DFT results

Cu2MgSiSeS3 (Pmn2_1, no. 31) by r2SCAN+rVV10 → calculated E_P at the smallest direct gap 0.79 eV
ZnBeO2 (I-42d) by TASK → calculated direct–fundamental bandgap difference (TASK) 0.00 eV